Formula; Symmetry; Method; Result
BaMg2As2; Fddd; r²SCAN+SOC; "VB spin splitting 0.00 meV; linear spin-splitting coefficient for holes 0.00 eV Å; conduction-band spin splitting 0.00 meV; spin-splitting strength α in the conduction band 0.00 eV Å"
NbBaRbSe4; No. 11; r²SCAN+SOC; "VB spin splitting 0.00 meV; linear spin-splitting coefficient for holes 0.00 eV Å; conduction-band spin splitting 0.00 meV; spin-splitting strength α in the conduction band 0.00 eV Å"
Mg2Cu3SbO6; No. 167; r²SCAN+SOC; "VB spin splitting 0.00 meV; linear spin-splitting coefficient for holes 0.00 eV Å; conduction-band spin splitting 0.00 meV; spin-splitting strength α in the conduction band 0.00 eV Å"
Zn4CsAs3; No. 123; r²SCAN+SOC; "VB spin splitting 0.00 meV; linear spin-splitting coefficient for holes 0.00 eV Å; conduction-band spin splitting 0.00 meV; spin-splitting strength α in the conduction band 0.00 eV Å"
CsRbCdBr4; P21/m; r²SCAN+SOC; "VB spin splitting 0.00 meV; linear spin-splitting coefficient for holes 0.00 eV Å; conduction-band spin splitting 0.00 meV; spin-splitting strength α in the conduction band 0.00 eV Å"
CeNaBrCl4; No. 12; r²SCAN+SOC; "VB spin splitting 0.00 meV; linear spin-splitting coefficient for holes 0.00 eV Å; conduction-band spin splitting 0.00 meV; spin-splitting strength α in the conduction band 0.00 eV Å"
MoCu2Te4; No. 121; r²SCAN+SOC; "VB spin splitting 22 meV; linear spin-splitting coefficient for holes 0.46 eV Å; conduction-band spin splitting 0.00 meV"
InRbSiO4; No. 159; r²SCAN+SOC; "VB spin splitting 0.00 meV; conduction-band spin splitting 0.00 meV"
ZnMgCsCl5; No. 15; r²SCAN+SOC; "VB spin splitting 0.00 meV; linear spin-splitting coefficient for holes 0.00 eV Å; conduction-band spin splitting 0.00 meV; spin-splitting strength α in the conduction band 0.00 eV Å"
C6H18N4O4; P21/c; r²SCAN+SOC; "VB spin splitting 0.00 meV; linear spin-splitting coefficient for holes 0.00 eV Å; conduction-band spin splitting 0.00 meV; spin-splitting strength α in the conduction band 0.00 eV Å"
IrSbBr6; No. 5; r²SCAN+SOC; "VB spin splitting 320 meV; conduction-band spin splitting 23 meV; spin-splitting strength α in the conduction band 0.13 eV Å"
BiInIr2Nb2; No. 122; r²SCAN+SOC; "VB spin splitting 0.00 meV; linear spin-splitting coefficient for holes 0.09 eV Å; conduction-band spin splitting 0.00 meV"
cesium selenocyanate; No. 62; r²SCAN+SOC; "VB spin splitting 0.00 meV; linear spin-splitting coefficient for holes 0.00 eV Å; conduction-band spin splitting 0.00 meV; spin-splitting strength α in the conduction band 0.00 eV Å"
C28H36N2; No. 2; r²SCAN+SOC; "VB spin splitting 0.00 meV; linear spin-splitting coefficient for holes 0.00 eV Å; conduction-band spin splitting 0.00 meV; spin-splitting strength α in the conduction band 0.00 eV Å"
C7H3N4I; No. 4; r²SCAN+SOC; "VB spin splitting 11 meV; linear spin-splitting coefficient for holes 0.14 eV Å; conduction-band spin splitting 6 meV"
LiBF4·H2O; Pnna; r²SCAN+SOC; "VB spin splitting 0.00 meV; linear spin-splitting coefficient for holes 0.00 eV Å; conduction-band spin splitting 0.00 meV; spin-splitting strength α in the conduction band 0.00 eV Å"
C4H12BKO12Sr; No. 1; r²SCAN+SOC; "VB spin splitting 0.00 meV; conduction-band spin splitting 0.00 meV"
PdAg2Tl2O6; No. 12; r²SCAN+SOC; "VB spin splitting 0.00 meV; linear spin-splitting coefficient for holes 0.00 eV Å; conduction-band spin splitting 0.00 meV; spin-splitting strength α in the conduction band 0.00 eV Å"
YSiO2N; No. 63; r²SCAN+SOC; "VB spin splitting 0.00 meV; linear spin-splitting coefficient for holes 0.00 eV Å; conduction-band spin splitting 0.00 meV; spin-splitting strength α in the conduction band 0.00 eV Å"
RaB2C2; I4/mcm; r²SCAN+SOC; "VB spin splitting 0.00 meV; linear spin-splitting coefficient for holes 0.00 eV Å; conduction-band spin splitting 0.00 meV; spin-splitting strength α in the conduction band 0.00 eV Å"
NaCaAlF6·H2O; P21/c; r²SCAN+SOC; "VB spin splitting 0.00 meV; linear spin-splitting coefficient for holes 0.00 eV Å; conduction-band spin splitting 0.00 meV; spin-splitting strength α in the conduction band 0.00 eV Å"
BaThP2O8; No. 15; r²SCAN+SOC; "VB spin splitting 0.00 meV; linear spin-splitting coefficient for holes 0.00 eV Å; conduction-band spin splitting 0.00 meV; spin-splitting strength α in the conduction band 0.00 eV Å"
zirconium dibromide; No. 160; r²SCAN+SOC; "VB spin splitting 73 meV; conduction-band spin splitting 7 meV"
CeCs2S3; No. 63; r²SCAN+SOC; "VB spin splitting 0.00 meV; linear spin-splitting coefficient for holes 0.00 eV Å; conduction-band spin splitting 0.00 meV; spin-splitting strength α in the conduction band 0.00 eV Å"